Computed values

a free-standing (110) film of 8 cation layers cut from monoclinic (P21/c) Hf0.5Zr0.5O2, Hf and Zr in alternate planes, with 1 HF taken up on each face per 38 Å² cell
functional: LDA on r²SCAN+rVV10 geometries
remark: not checked against measurements; sensitive to the arrangement of H
magnitude of the difference between its faces' vacuum levels: 0.07 eV

free-standing HfO2 slab (parent phase: cubic Fm-3m, orientation: (111), cation layers: 5), HF uptake: 1 per 44 Å² per face
functional: r²SCAN+rVV10
remark: not checked against measurements; the film left that phase as it relaxed, and what it became depends on the search; sensitive to the arrangement of H
magnitude of the difference between its faces' vacuum levels: 0.00 eV